According to HSE06-D3(BJ) on r2SCAN+rVV10 geometries, a vertically stacked bilayer of ZrSSe over ZrS2 (ZrSSe ordered S-Zr-Se from below) in AbC CbA stacking (sites labeled bottom to top, uppercase for anions and lowercase for cations, strained to the same lattice parameter) (remark: not checked against measurements; sensitive to the layer spacing, which this method didn't relax) has an energy relative to AbC AcB stacking of 99.41 meV per unit cell.

According to LDA, a bilayer of HfSSe (S-Hf-Se from the bottom) on HfSe2 in AbC CbA stacking (sites lettered from the bottom, anions in capitals, strained to a common lattice) (remark: not checked against measurements; rough, as the gap is nearly or fully closed) has an energy relative to AbC AcB stacking of 49.83 meV per unit cell, an interlayer spacing between the facing atomic planes of 3.436 Å and an electrostatic potential step (vacuum above minus below) of -98.4 mV.

According to rev-vdW-DF2, a bilayer of SnSSe (S-Sn-Se from the bottom) on SnSe2 in AbC CbA stacking (sites lettered from the bottom, anions in capitals, strained to a common lattice) (remark: not checked against measurements; sensitive to the choice of valence shells) has an energy relative to AbC AcB stacking of 96.25 meV per unit cell and an interlayer spacing between the facing atomic planes of 3.753 Å.

According to HSE06-D3(BJ) on r2SCAN+rVV10 geometries, a vertically stacked bilayer of ZrSSe over SnS2 (ZrSSe ordered Se-Zr-S from below) in AbC CbA stacking (sites labeled bottom to top, uppercase for anions and lowercase for cations, strained to the same lattice parameter) (remark: not checked against measurements; sensitive to the layer spacing, which this method didn't relax) has an energy relative to AbC AcB stacking of 106.42 meV per unit cell.

At the optB86b-vdW level, an antiparallel bilayer of GeI2 in AbC CbA stacking (sites lettered from the bottom, anions in capitals) (remark: not checked against measurements; sensitive to the choice of valence shells) shows an energy relative to AbC AcB stacking of 78.73 meV per unit cell and an interlayer spacing between the facing atomic planes of 4.050 Å.

According to LDA, a bilayer of SnSSe (S-Sn-Se from the bottom) on SnS2 midway between AbC AcB and AbC BaC stacking (sites lettered from the bottom, anions in capitals, strained to a common lattice) (remark: not checked against measurements) has an energy relative to AbC AcB stacking of 20.65 meV per unit cell, an interlayer spacing between the facing atomic planes of 2.910 Å and an electrostatic potential step (vacuum above minus below) of 289.7 mV.

At the rev-vdW-DF2 level, an antiparallel bilayer with MgCl2 over PtS2 in the intermediate stacking half-way from AbC AcB to AbC BaC (sites labeled bottom to top, uppercase for anions and lowercase for cations, strained to the same lattice parameter) (remark: not checked against measurements) shows an energy relative to AbC AcB stacking of 12.78 meV per unit cell, an interlayer spacing between the facing atomic planes of 3.182 Å and an electrostatic potential step (vacuum above minus below) of 167.1 mV.